First-principles data

r2SCAN+U run on LiVO2 (space group I41/amd) finished: atomic volume = 8.8 A^3/atom
r2SCAN+U run on Ba2NiRhO6 (space group R-3m) finished: atomic volume = 13.4 A^3/atom
r2SCAN+U run on Li3NiF5 (space group P1) finished: max. atomic moment = 1.74 μ_B, net magnetization = 0.00 T, min(E_non-FM) − EFM = -20.1 meV per magnetic atom
DFT-r2SCAN run on Cs10Cu9Cl20 (space group P-1) finished: formation energy per atom = -1.48 eV atom⁻¹
DFT-r2SCAN run on Co9Ga8Ge2 (space group R-3m) finished: calculated density = 8.95 g/cm3, energy above the convex hull of competing phases = 29 meV per atom
PBEsol+DMFT at 600 K with a fixed double counting, paramagnetic run on Na2CoTeO6 (space group R3), double counting: fixed, kelvin: 600 finished: largest dynamically screened local magnetic moment along a single axis in the paramagnetic phase (DMFT) = 1.0 μ_B, largest instantaneous local magnetic moment along one axis from DMFT = 1.55 μ_B
the RPA on formation and cohesion (on PBEsol's orbitals) run on Li3In (space group Fm-3m) finished: RPA cohesive energy = 1.93 eV atom⁻¹
DD-RSH-CAM run on Na2Be4CP2 (space group I4/mmm) finished: calculated band-gap energy = 1.19 eV
GW (G0W0 from r2SCAN) run on Ba2LuNbO6 (space group Fm-3m), start: r²SCAN finished: calculated band-gap energy = 4.87 eV
DFT-HSE06 run on Na3P11 (space group Pbcn) finished: magnetic moment = 0.00 μ_B/atom
DFT-PBE run on GdRh2Be2 (space group P-3m1) finished: magnetic moment = 0.00 μ_B/atom
the learned potential PET-OMATPES, at its own relaxed structure and not DFT's run on NiB6C (space group C2/m) finished: V0 (MLIP-relaxed structure) = 7.49 A^3/atom, E_f (MLIP energies, MLIP-relaxed geometries) = 0.015 eV atom⁻¹, MLIP energy above competing phases (MLIP-relaxed structures) = 159 meV per atom